clean Ge(100)-p(2×2) surface with asymmetric dimers, surface Ge atom (bonded to 4 Ge, and to Al of the adsorbate; 1.9 Å below the adsorbate-free surface's top heavy atom) beside the adsorbed product of the step AlMe2* → AlMe* + Me* (earlier: AlMe3 monomer dissociates at its bond to Me), coverage 0.78 per nm² by r2SCAN on r2SCAN+rVV10 geometries (remark: the product may have lower forms) => Q_Bader of Ge (ground state) -0.22 e, Q_Bader of Ge (final state, incl. core-hole charge) -0.54 e
hafnium boride HfB2 in P6/mmm, interstitial sodium (Na_{i}) diffusion by DFT (r2SCAN) (remark: not checked against measurements; may not be converged with the cell's size) => highest saddle-point energy along the Na diffusion path relative to bulk Na 13.36 eV
cubic In2O3, oxygen self-interstitial complexed with zirconium on the indium site, charge 0, spin 1/2, on the In site with 6 O at a mean 2.19 Å, about C1 symmetry, nucleus: In with 6 O at 2.13 to 2.27 Å, 3.11 Å from the atom with the most spin by hybrid DFT (HSE06) (remark: this charge is never the stable one; the isotropic part lacks core polarization) => A_iso(¹¹⁵In) -46.4 MHz, ¹¹⁵In dipolar hyperfine coupling T (A∥ = A_iso + 2T) -1.28 MHz
a-AlF3, reaction Al(py)2* + 3 F* → Al vacancy + AlF3(py)2(g) (py = pyridine) at a top Al atom (originally bonded to 5 F), 1.39 nm² cell by HSE06-D3(BJ)//r2SCAN+rVV10 (remark: not checked against measurements; a state may be metastable; one site of one small amorphous model) => E_des of the etch product 4.07 eV
4H-SiC in P63mc, C on Si's site next to Cl on C's site, in its lowest form at each charge by DFT (r2SCAN) (remark: not checked against measurements) => relaxation volume at charge +3, Fermi level at the top of the valence band 2.3 Å^3, relaxation volume ΔV_rel of the +3 charge state, Fermi energy at the conduction band edge 3.4 Å^3, change in formation energy per unit tensile biaxial strain in the (001) plane for charge state +3 with the Fermi level at the valence band maximum -212 meV/%, strain derivative of the defect formation energy for uniaxial stress along [100] (tensile strain positive), charge state +3, E_F at the VBM, minimum over defect orientations -119 meV/%, formation energy change per unit tensile strain under [100] uniaxial stress, highest value over orientations, q = +3, E_F at the valence band maximum -15 meV/%
elementary step Mo(NH3)Br* → Mo(HBr)(NH2)* on β-Mo2N(001) with Mo/N termination by rev-vdW-DF2 (remark: this method missed its lab check; the path's real top is probably higher; only an estimate, as no saddle converged) => intrinsic activation energy of the surface step, from the adsorbed reactant 2.59 eV
O_i near the SiO2/4H-SiC interface on the polar c-plane faces, 0.6 Å into the amorphous SiO2 from interface 2, the C face, (000-1), of 4H-SiC against SiO2, bonded to 1 C + 2 Si at charge +2, bonded to 2 Si at charge -2 by TASK (remark: one site in one model; shallow levels aren't counted) => stable charge state in the p-type limit (E_F at the top of the 4H-SiC valence band) 0.00 e, thermodynamically stable charge state with the Fermi level at the 4H-SiC CBM -2 e
Ga2O3 (amorphous), one Ne atom by transition-state theory on r2SCAN+rVV10 (remark: not checked against measurements; a learned potential made the glass; uncertain by an order of magnitude or more; a real film may be far more permeable; in some cells the barrier is only a lower bound for its path, or one of the path's saddles is unconfirmed, so the barrier may be too low, or a lower path may be missing) => log₁₀[P/(mol m⁻¹ s⁻¹ Pa⁻¹)] for the dilute gas at 25 °C, 5-cell median -53.5, log₁₀[P/(mol m⁻¹ s⁻¹ Pa⁻¹)] for the dilute gas at 200 °C, 5-cell median -39.0, log₁₀[P/(mol m⁻¹ s⁻¹ Pa⁻¹)] for the dilute gas at 400 °C, 5-cell median -31.6
clean CoSi2(111) surface with Si–Co–Si trilayer termination, C atom (bonded to H and 2 C; one of 3 alike) of intact adsorbed NiCp2, coverage 0.91 per nm² by PBEsol ΔSCF on r2SCAN+rVV10 geometries (remark: not checked against measurements; partly dissociated, with a bond stretched by over 18%) => XPS chemical shift of C 1s vs. C bonded to 4 H in CH4(g) (adsorbate-free surface work function added) -1.81 eV
interstitial O near the interfaces of the HfO2/SiO2 stack on Si(110), 2.3 Å into the amorphous HfO2 from interface 3, the second interface of SiO2 with HfO2, bonded to 3 Hf + 1 O at charge 0, bonded to 2 Hf at charge -2 by HISS (remark: one site in one model; one charge is only metastable; not converged with the cell's size; the same calculation in HSE06 missed its lab check) => 0/-2 trap level above the silicon valence band edge -0.42 eV
migration of the H atom deeper into NiAl at its Al-terminated (100) surface, the most weakly bound atom of an adsorbed layer of 10.6 H atoms/nm² (7 per cell), with the others left on the surface, from its most stable site up to 2.15 Å deep to that 2.15 to 4.3 Å deep, no tunneling by rev-vdW-DF2 + harmonic transition-state theory (remark: not checked against measurements) => base-10 logarithm of the rate constant in s⁻¹ at 200 °C 4.7, base-10 logarithm of the rate constant in s⁻¹ at 300 °C 6.2, base-10 logarithm of the rate constant in s⁻¹ at 400 °C 7.3
the aqueous conversion of [Ce(SO4)(OH)(H2O)7]⁺ (tricapped trigonal prismatic, singlet, ligand bound by 1 sulfuryl O) to [Ce(SO4)(OH)(H2O)5]⁺ (square antiprismatic, singlet, ligand bound by 2 sulfuryl O), balanced by liquid water; ligand, in any protonation state: sulfate by PBE0-D3(BJ)/SMD//B3LYP-D4 with no outer waters (remark: not checked against measurements) => standard Gibbs energy change (ΔG°, 25 °C) -22.1 kJ/mol
isolated Ni adatom at the B-type step (triangular microfacet) on Ir(111) by r2SCAN+rVV10 => nearest-neighbor Ir distance at the step foot 2.40 angstrom, net Bader charge at the bottom of the step 0.33 e, magnitude of the Hirshfeld spin moment at the step's foot 0.83 Bohr magnetons
Si–Si bond cleavage by aqueous NH2O⁻ at the (100)-like SiH(OH)-Si edge site of the H-terminated Si10 cage cluster, 3 further explicit waters, etchant at 1 mol/L, associative path by r2SCAN-D4/SMD//B3LYP-D4 (remark: this method missed its lab check) => Gibbs free energy of activation ΔG‡ at 25 °C for the greatest climb from the reactants or any previously reached minimum 40.6 kJ/mol, log10 k (Eyring, per bond, k in s⁻¹, 25 °C, 1 M etchant) 5.7
2H-AlN, yttrium on the aluminum site, charge +1, spin 1/2, about Cs symmetry, nucleus: Al with 4 N at 1.87 to 1.90 Å, 4.53 Å from the atom with the most spin, mean of 2 alike by hybrid DFT (HSE06) (remark: the isotropic part lacks core polarization) => ²⁷Al Fermi contact coupling A_iso 0.92 MHz, ²⁷Al anisotropic hyperfine constant b (A∥ = a + 2b) 1.82 MHz
interstitial oxygen just below the silicon-terminated (110) surface of Mo3Si, the most weakly bound atom of an adsorbed layer of 10.3 O atoms/nm² (7 per cell), with the others left on the surface, most stable site 2.15 to 4.3 Å deep by rev-vdW-DF2 (remark: this method missed its lab check on pure metals) => energy referenced to oxygen adsorbed on the surface 3.07 eV